Computed values

According to r2SCAN on r2SCAN+rVV10 geometries, a surface Al atom (bonded to 3 O, and to Cl of the adsorbate; 0.3 Å above the adsorbate-free surface's top heavy atom; one of 3 alike) beside intact adsorbed TaCl5 on clean α-Al2O3(0001) slab (adsorbate coverage of 0.73 per nm²) has an atoms-in-molecules (AIM) charge on Al in the ground state of 2.46 e, an atoms-in-molecules (AIM) charge on Al with the core vacancy present and its charge counted of 2.88 e and an initial-state ΔBE(Al 2p3/2) range across like atoms (max − min) of 0.29 eV.